Simulation summary

| Crystal | Case | Method | Remark | Result |
|---|---|---|---|---|
| aqueous cleavage of the Si-O bond of Si-OH at a bridgehead of the cage Si(OSiH2O)3SiH (a cluster model of SiO2) by acid hydrolysis with H3O⁺ | 3 extra explicit H2O, [etchant] = 1 M, associative pathway | LC-ωPBE-D3(BJ)/SMD//B3LYP-D4 | this method missed its lab check; probably too high, as the hydronium must stay beside the bond | Gibbs energy of the reactant complex relative to the separated reactants (25 °C) 34.7 kJ/mol; Gibbs energy of the intermediate relative to the separated reactants (adduct, 25 °C) 83.9 kJ/mol; Gibbs energy of the product complex relative to the separated reactants (25 °C) 41.0 kJ/mol |
| Cl₂ oxidation of the Si-Si bond in SiH₃-SiH₃, a cluster model of silicon, in water | etchant conc. 1 M, single-step oxidation, 3 added explicit H₂O | ωB97M-V/SMD//B3LYP-D4 | this method missed its lab check | Gibbs energy of the reactant complex relative to the separated reactants (25 °C) 28.4 kJ/mol; Gibbs energy of the transition state relative to the separated reactants (Si-O forms, Si-Cl forms, Si-Si breaks, Cl-Cl breaks and 2 H transfers, 25 °C) 98.9 kJ/mol; Gibbs energy of the product complex relative to the separated reactants (25 °C) -360.6 kJ/mol |